Simulation summary

Within PBEsol, monoclinic ZrHfLaNaO6 (space group Cm, no. 8) (remark: doubtful) is found to have a harmonic average of the effective mass of holes over crystal directions of 1.887 m₀.

Within PBE, tetragonal ordered Cs0.5K0.5Cl (space group P4/mmm, no. 123) is found to have a direction-averaged optical dielectric constant of 2.327, a directionally averaged long-wavelength refractive index of 1.525 and an optical birefringence (extraordinary minus ordinary) of -0.003.

Within LDA, Sc4GeTe7 (space group P-3m1) is found to have a calculated width of the largest electronic gap close to EF of 0.445 eV and a calculated HOMO-LUMO energy gap ΔEHL of 0.445 eV.

Within r2SCAN, tetragonal potassium chloropalladite (K2PdCl4) (space group P4/mmm, no. 123) is found to have a cell length a of 7.077 Å and a c-axis lattice parameter of 4.084 Å. As measured, it has a = 7.05, c = 4.11 Å (H1_5 type).

A neutral missing Hf atom (site 2 of 2) in monoclinic ordered Hf0.6Zr0.4N (space group C2/m, no. 12) (periodic cell with 30 atoms) was studied in r2SCAN, where its density of states within about 0.4 eV of the Fermi energy equals 0.231 states/eV per atom.

Within PBE, the (001) face of titanium(III) nitride (TiN) (film thickness 14.9 Å) is found to have a density of states within about 0.2 eV of the Fermi energy of 0.472 states/eV per atom.

P on the As site in hexagonal Hf3As2S3 (space group P-62m, no. 189) (sublattice concentration 1/6) was studied in PBE, where its substitution energy equals -0.13 eV.

HfZr2TiO8 (space group I-4) was studied in LDA, where its formation energy equals -3.76 eV/atom.

Ag2PdSn (space group P3m1) was studied in PET-OMAD-S (machine-learned potential), where its formation energy equals -0.04 eV/atom.

orthorhombic HgCuNaI4 (space group P222, no. 16) was studied in PBE, where its calculated band gap equals 0.85 eV.

Within PBEsol, Al on the Co site in trigonal NiCo2Si6 (space group P-3m1, no. 164) (12.5% Al-doped) is found to have a cell length a of 3.798 Å, a c-axis lattice parameter of 9.326 Å, an average bond length at the dopant site (8 nearest neighbors) of 2.478 Å and a volumetric strain based on volume per atom of 2.788 %.

Within PBE, rhombohedral ordered Ga0.6Al0.4P (11-20) (space group R3m, no. 160) (film thickness 7.8 Å) is found to have an electron affinity (EA) of 4.20 eV.